Computed values

| compound | system | method | remark | shortest Zr–O bond [Å] | largest bonded Zr–O distance [Å] | distance from surface Zr to the bonded Cl atom of the adsorbate [Å] |
|---|---|---|---|---|---|---|
| bare monoclinic-phase ZrO2 (-111) substrate | surface Zr atom (bonded to 6 O, and to Cl of the adsorbate; 1.3 Å below the adsorbate-free surface's top heavy atom; one of 4 alike) beside reacted SiMeCl3 (split into CH3Cl2Si (on O and Zr) and Cl (on Zr)), adsorbate coverage of 0.75 per nm² | r2SCAN+rVV10 | other products may be lower | 2.06 | 2.21 | 2.64 |